{"compound": "(10-10) hexagonal Ni3CoNb2 surface", "space_group": "#194", "system": "4.1 Å film", "method": "HISS", "remark": "doubtful", "work function [eV]": 3.92}
{"compound": "Co3Ga2Al2", "space_group": "R-3m", "system": "(0001) surface, 6.4 Å film", "method": "HSE06", "remark": "doubtful", "work function [eV]": 4.57}
{"compound": "(001) monoclinic Pd5Te2 surface", "space_group": "#12", "system": "11.8 Å film", "method": "HSE06", "remark": "doubtful: a label or description may not fit the structure that was computed", "work function [eV]": 4.69}
{"compound": "YbB6", "space_group": "Pm-3m", "system": "(110) surface, 5.8 Å film", "method": "r2SCAN", "work function [eV]": 5.28, "measured": "YbB6 (Pm-3m): work function = 3.13 eV (Richardson constant 2.5 A/cm2K2)"}
{"compound": "(100) orthorhombic MoHfN2 surface", "space_group": "#62", "system": "13.6 Å film", "method": "r2SCAN", "work function [eV]": 4.44}
{"compound": "(100) tetragonal AlZnAu2La surface", "space_group": "#119", "system": "8.4 Å film", "method": "r2SCAN+SOC", "work function [eV]": 3.73}
{"compound": "In5Ti2", "system": "(100)-oriented slab, about 10 Å thick", "method": "optB86b-vdW", "remark": "doubtful: the cells may be in different spin or electronic states, so their differences needn't come from the stated change", "work function [eV]": 3.99}
{"compound": "(100) tetragonal GaPtZr4 surface", "space_group": "#97", "system": "13.3 Å film", "method": "mBEEF", "work function [eV]": 3.21}
{"compound": "(100) tetragonal NiCoTa surface", "space_group": "#107", "system": "6.2 Å film", "method": "LDA", "work function [eV]": 4.12}
{"compound": "TiNbAu", "space_group": "P4/nmm", "system": "(001) surface, 9.2 Å film", "method": "r2SCAN+SOC", "work function [eV]": 4.66}
{"compound": "(110) tetragonal Mo3W5 surface", "space_group": "#123", "system": "4.4 Å film", "method": "PBEsol", "work function [eV]": 4.56}
{"compound": "(110) monoclinic PtLaGeSi surface", "space_group": "#11", "system": "9.0 Å film", "method": "r2SCAN+D3(BJ)-ATM+SOC", "work function [eV]": 3.57}
{"compound": "(110) monoclinic PdYGe2 surface", "space_group": "#11", "system": "8.6 Å film", "method": "r2SCAN", "work function [eV]": 4.03}
{"compound": "(101) tetragonal CrV8 surface", "space_group": "#139", "system": "5.6 Å film", "method": "HISS", "work function [eV]": 3.59}
{"compound": "(110) tetragonal Ga3ZnCo4 surface", "space_group": "#123", "system": "8.0 Å film", "method": "PBEsol", "work function [eV]": 4.89}
{"compound": "(100) orthorhombic AlNiRhY2 surface", "space_group": "#44", "system": "8.2 Å film", "method": "PBEsol", "work function [eV]": 3.57}
{"compound": "Sn6Mg5Ca", "system": "(010)-oriented slab, about 14 Å thick ({110} on the underlying tetragonal axes)", "method": "r2SCAN", "work function [eV]": 3.76}
{"compound": "(100) tetragonal CrTiN surface", "space_group": "#129", "system": "5.9 Å film", "method": "MS1", "remark": "doubtful", "work function [eV]": 3.54}
{"compound": "(11-20) hexagonal ZnCuLa2Si2 surface", "space_group": "#187", "system": "8.3 Å film", "method": "PBEsol", "work function [eV]": 3.52}
{"compound": "PbO2", "system": "(010)-oriented slab, about 15 Å thick, with S for the outermost O", "method": "HSE06", "work function [eV]": 6.65}
{"compound": "NbGe", "system": "(001) film, about 10 Å thick, with Mn for the outermost Nb", "method": "PBEsol", "work function [eV]": 4.37}
{"compound": "(100) orthorhombic Sn3Pd2Mg8 surface", "space_group": "#65", "system": "4.3 Å film", "method": "r2SCAN", "work function [eV]": 3.55}
{"compound": "orthorhombic Sn2Se3Te", "space_group": "#31", "system": "2D sheet, 1 layer", "method": "rVV10", "remark": "doubtful", "work function [eV]": 5.35}
{"compound": "(10-10) hexagonal Ga2Ir surface", "space_group": "#189", "system": "12.3 Å film", "method": "LDA", "work function [eV]": 4.83}